β-ZrSi (Cmcm, #63) by PBEsol + Boltzmann transport (remark: the same calculation in r2SCAN missed its lab check) → electrical resistivity due to phonon scattering at 673 K, current along a 33.1 uOhm cm, electrical resistivity due to phonon scattering at 673 K, current along b 32.4 uOhm cm, ρ_ph along the c axis at 673 K 26.1 uOhm cm, phonon-limited electrical resistivity at 673 K, averaged over directions 30.2 uOhm cm
hydroxylated β-Ga2O3(010), with 5.8 terminal OH and 5.8 bridging OH per nm², surface O atom (bonded to Ga, and to Si of the adsorbate; accepting 2 H bonds from O; 0.5 Å below the adsorbate-free surface's top heavy atom) beside the adsorbed product of the step O-H* + SiMe3(NMe2) → O-SiMe3* + HNMe2, coverage 0.73 per nm² by r2SCAN+rVV10 (remark: the product may have lower forms) → d_O-Ga 1.88 angstrom, substrate–adsorbate bond distance d(O–Si) 1.66 angstrom, minimum H···A hydrogen-bond distance with this atom as acceptor A and O as donor 1.84 angstrom